DFT results

DFT-PBEsol run on BePbZnCdS4 in I-4 finished: mean high-frequency relative permittivity = 7.436, direction-averaged n(0) = 2.727
DFT (LDA) run on KBe2BO3F2 in R32, (10-10) plane strained biaxially by -2.25% finished: mean high-frequency relative permittivity = 2.278, direction-averaged n(0) = 1.509 [observed: unstrained KBe2BO3F2 (R32): refractive index 1.4 (single crystal, at 656.3 nm, along c)]
r2SCAN+D3(BJ) run on Ca2Hf3O8 in C2/m finished: mean high-frequency relative permittivity = 3.600, direction-averaged n(0) = 1.897
SOGGA run on MgGa2Se4 in P-42m (remark: doubtful) finished: mean high-frequency relative permittivity = 7.064, direction-averaged n(0) = 2.658
DFT-PBEsol run on NaClF2 in P63/mmc finished: mean high-frequency relative permittivity = 2.279, direction-averaged n(0) = 1.510, linear birefringence (e-ray index minus o-ray index) = 0.338
DFT-r2SCAN run on Rb2ZrCl2I4 in C2/m finished: mean high-frequency relative permittivity = 3.667, direction-averaged n(0) = 1.915
r2SCAN+D3(BJ) run on Rb2CdZrO4 in I-4 finished: mean high-frequency relative permittivity = 3.143, direction-averaged n(0) = 1.773, linear birefringence (e-ray index minus o-ray index) = -0.050
HLE16 run on LiK2BiCl6 in R3 finished: mean high-frequency relative permittivity = 2.620, direction-averaged n(0) = 1.619, linear birefringence (e-ray index minus o-ray index) = -0.012
DFT-r2SCAN run on Al7P4Sb3 in R3 finished: mean high-frequency relative permittivity = 8.873, direction-averaged n(0) = 2.979
EV93 run on SrLa2Se2F4 in I4/mmm finished: mean high-frequency relative permittivity = 4.817, direction-averaged n(0) = 2.195
AK13 run on Ba2SnS3 in C2/c finished: mean high-frequency relative permittivity = 5.132, direction-averaged n(0) = 2.265
DFT-PBEsol run on CsZnAs in C2/m, at 4 GPa (remark: doubtful) finished: mean high-frequency relative permittivity = 8.523, direction-averaged n(0) = 2.920
DFT-r2SCAN run on Al5P2Sb2As in P1 finished: mean high-frequency relative permittivity = 8.917, direction-averaged n(0) = 2.986
GAM run on Fr2Li3I2Br3 in C2/m finished: mean high-frequency relative permittivity = 3.051, direction-averaged n(0) = 1.747
r2SCAN+D3(BJ)-ATM run on Ba2SrO3 in Immm, uniaxially strained by -1.5% along [010] finished: mean high-frequency relative permittivity = 3.800, direction-averaged n(0) = 1.949
DFT-PBEsol run on Zn3Se2Te in Imm2 (remark: doubtful) finished: mean high-frequency relative permittivity = 8.089, lattice thermal conductivity at 300 K, averaged over x, y and z = 11.62 W/m·K, average lattice thermal conductivity of the isotopically pure crystal at 300 K = 12.10 W/m·K, direction-averaged n(0) = 2.844